[r2SCAN with HSE06 band edges] BaSi7P10 (P1), Gd on Ba's site, in the growth that favours it most (remark: further charges may be stable): formation energy at the VBM for charge state +1 = 0.28 eV, formation energy at the VBM for charge state 0 = 1.52 eV